Computed values

Sr8O7(O2) (Pmma)
functional: r2SCAN
area-weighted mean surface energy from the Wulff construction: 0.46 J m⁻²
percentage area of the main crystallographic form in the equilibrium habit: 51 %
particle flatness (Wulff model): 2.05
equilibrium crystal shape (ECS) elongation: 1.02
sphericity of the Wulff shape: 0.76
5 nm particle formation energy: -2.723 eV atom⁻¹

Hf2O3S (P21/c, No. 14)
functional: r2SCAN
area-weighted mean surface energy from the Wulff construction: 0.85 J m⁻²
percentage area of the main crystallographic form in the equilibrium habit: 52 %
particle flatness (Wulff model): 2.39
equilibrium crystal shape (ECS) elongation: 1
sphericity of the Wulff shape: 0.80
5 nm particle formation energy: -3.131 eV atom⁻¹

TaBa2P3 (Cmcm, No. 63)
functional: r2SCAN
area-weighted mean surface energy from the Wulff construction: 0.56 J m⁻²
percentage area of the main crystallographic form in the equilibrium habit: 40 %
particle flatness (Wulff model): 1.09
equilibrium crystal shape (ECS) elongation: 1.37
sphericity of the Wulff shape: 0.90
5 nm particle formation energy: -1.024 eV atom⁻¹

AgPd5Se (P4/mmm, No. 123)
functional: r2SCAN
area-weighted mean surface energy from the Wulff construction: 1.09 J m⁻²
particle flatness (Wulff model): 1.37
equilibrium crystal shape (ECS) elongation: 1
sphericity of the Wulff shape: 0.93
5 nm particle formation energy: -0.002 eV atom⁻¹

ZrAlTe (P4/nmm, No. 129)
functional: r2SCAN+rVV10
remark: with most of the surface rearranged
area-weighted mean surface energy from the Wulff construction: 0.81 J m⁻²
percentage area of the main crystallographic form in the equilibrium habit: 45 %
particle flatness (Wulff model): 2.16
equilibrium crystal shape (ECS) elongation: 1
sphericity of the Wulff shape: 0.83
5 nm particle formation energy: -0.538 eV atom⁻¹

Zr2Rb3I7 (C2/c, No. 15)
functional: r2SCAN+rVV10
area-weighted mean surface energy from the Wulff construction: 0.18 J m⁻²
percentage area of the main crystallographic form in the equilibrium habit: 52 %
particle flatness (Wulff model): 2.47
equilibrium crystal shape (ECS) elongation: 1.05
sphericity of the Wulff shape: 0.78
5 nm particle formation energy: -1.274 eV atom⁻¹

ZnBa3O4 (I-43d, No. 220)
functional: r2SCAN
area-weighted mean surface energy from the Wulff construction: 0.37 J m⁻²
particle flatness (Wulff model): 1
equilibrium crystal shape (ECS) elongation: 1
5 nm particle formation energy: -2.343 eV atom⁻¹

K2Si2O5 (Pccn, No. 56)
functional: r2SCAN
area-weighted mean surface energy from the Wulff construction: 0.57 J m⁻²
percentage area of the main crystallographic form in the equilibrium habit: 54 %
particle flatness (Wulff model): 1.07
equilibrium crystal shape (ECS) elongation: 2.54
sphericity of the Wulff shape: 0.82
5 nm particle formation energy: -2.616 eV atom⁻¹

BiZr2N (P63/mmc, No. 194)
functional: r2SCAN
area-weighted mean surface energy from the Wulff construction: 1.05 J m⁻²
percentage area of the main crystallographic form in the equilibrium habit: 49 %
particle flatness (Wulff model): 1.14
equilibrium crystal shape (ECS) elongation: 1
sphericity of the Wulff shape: 0.95
5 nm particle formation energy: -0.923 eV atom⁻¹

Hf3Ge4SbTe (Cmcm, No. 63)
functional: r2SCAN
area-weighted mean surface energy from the Wulff construction: 0.75 J m⁻²
percentage area of the main crystallographic form in the equilibrium habit: 54 %
particle flatness (Wulff model): 2.55
equilibrium crystal shape (ECS) elongation: 1.07
sphericity of the Wulff shape: 0.79
5 nm particle formation energy: -0.425 eV atom⁻¹

Sn8In3Rh9K2Rb (P-6m2, No. 187)
functional: r2SCAN+rVV10
area-weighted mean surface energy from the Wulff construction: 0.34 J m⁻²
percentage area of the main crystallographic form in the equilibrium habit: 77 %
equilibrium crystal shape (ECS) elongation: 1

Sn4Zr5O15 (P-1, No. 2)
functional: r2SCAN
area-weighted mean surface energy from the Wulff construction: 0.67 J m⁻²
percentage area of the main crystallographic form in the equilibrium habit: 50 %
particle flatness (Wulff model): 2.27
equilibrium crystal shape (ECS) elongation: 1.11
sphericity of the Wulff shape: 0.77
5 nm particle formation energy: -2.778 eV atom⁻¹

NaY11C6 (R-3m)
functional: r2SCAN
area-weighted mean surface energy from the Wulff construction: 0.67 J m⁻²
percentage area of the main crystallographic form in the equilibrium habit: 61 %
particle flatness (Wulff model): 2.9
equilibrium crystal shape (ECS) elongation: 1
sphericity of the Wulff shape: 0.73
5 nm particle formation energy: -0.172 eV atom⁻¹

epsilon-Cu3Sb
functional: PBEsol
remark: with most of the surface rearranged
area-weighted mean surface energy from the Wulff construction: 0.62 J m⁻²
percentage area of the main crystallographic form in the equilibrium habit: 33 %
particle flatness (Wulff model): 1.37
equilibrium crystal shape (ECS) elongation: 1.13
sphericity of the Wulff shape: 0.88
5 nm particle formation energy: 0.146 eV atom⁻¹

Hf3Si4AsTe (Cmcm, No. 63)
functional: r2SCAN
area-weighted mean surface energy from the Wulff construction: 0.69 J m⁻²
percentage area of the main crystallographic form in the equilibrium habit: 66 %
particle flatness (Wulff model): 3.86
equilibrium crystal shape (ECS) elongation: 1.05
sphericity of the Wulff shape: 0.68
5 nm particle formation energy: -0.542 eV atom⁻¹

In11P8Te4 (P-42m, No. 111)
functional: r2SCAN+rVV10
remark: with most of the surface rearranged
area-weighted mean surface energy from the Wulff construction: 0.50 J m⁻²
percentage area of the main crystallographic form in the equilibrium habit: 44 %
particle flatness (Wulff model): 1.84
equilibrium crystal shape (ECS) elongation: 1
sphericity of the Wulff shape: 0.85
5 nm particle formation energy: -0.211 eV atom⁻¹

RuLiO3 (R-3, No. 148)
functional: r2SCAN
area-weighted mean surface energy from the Wulff construction: 0.55 J m⁻²
percentage area of the main crystallographic form in the equilibrium habit: 60 %
particle flatness (Wulff model): 3.34
equilibrium crystal shape (ECS) elongation: 1
sphericity of the Wulff shape: 0.72
5 nm particle formation energy: -1.394 eV atom⁻¹

TiS2 (C2/m, No. 12)
functional: r2SCAN+rVV10
remark: with most of the surface rearranged
area-weighted mean surface energy from the Wulff construction: 0.45 J m⁻²
percentage area of the main crystallographic form in the equilibrium habit: 51 %
particle flatness (Wulff model): 1.82

AlCsO2 (Fd-3m, No. 227)
functional: r2SCAN
area-weighted mean surface energy from the Wulff construction: 1.02 J m⁻²
percentage area of the main crystallographic form in the equilibrium habit: 55 %
particle flatness (Wulff model): 1
equilibrium crystal shape (ECS) elongation: 1
sphericity of the Wulff shape: 0.94
5 nm particle formation energy: -2.636 eV atom⁻¹

Cu4Hf8NaSi8P4Te2Se2Cl (I4/mmm, No. 139)
functional: r2SCAN+rVV10
area-weighted mean surface energy from the Wulff construction: 0.43 J m⁻²
percentage area of the main crystallographic form in the equilibrium habit: 82 %
particle flatness (Wulff model): 8.6
equilibrium crystal shape (ECS) elongation: 1
sphericity of the Wulff shape: 0.48

Rh8Sr3O16 (Pmm2, No. 25)
functional: r2SCAN
area-weighted mean surface energy from the Wulff construction: 1.02 J m⁻²
percentage area of the main crystallographic form in the equilibrium habit: 43 %
particle flatness (Wulff model): 2.06
equilibrium crystal shape (ECS) elongation: 1
sphericity of the Wulff shape: 0.85
5 nm particle formation energy: -1.315 eV atom⁻¹

K3SiF7 (P4/mbm, No. 127)
functional: r2SCAN
area-weighted mean surface energy from the Wulff construction: 0.30 J m⁻²
percentage area of the main crystallographic form in the equilibrium habit: 54 %
particle flatness (Wulff model): 1
equilibrium crystal shape (ECS) elongation: 1.62
sphericity of the Wulff shape: 0.89
5 nm particle formation energy: -3.292 eV atom⁻¹

Cs2BaZn4Ga4Sb8O32 (P-4)
functional: r2SCAN
remark: with most of the surface rearranged
area-weighted mean surface energy from the Wulff construction: 0.48 J m⁻²
percentage area of the main crystallographic form in the equilibrium habit: 86 %
particle flatness (Wulff model): 1
equilibrium crystal shape (ECS) elongation: 3.28
sphericity of the Wulff shape: 0.71
5 nm particle formation energy: -1.721 eV atom⁻¹

Dy2CF2 (P-3m1, No. 164), face: (0 0 1)
functional: r2SCAN+rVV10
area-weighted mean surface energy from the Wulff construction: 0.88 J m⁻²
percentage area of the main crystallographic form in the equilibrium habit: 54 %
particle flatness (Wulff model): 2.11
equilibrium crystal shape (ECS) elongation: 1
sphericity of the Wulff shape: 0.77
5 nm particle formation energy: -2.656 eV atom⁻¹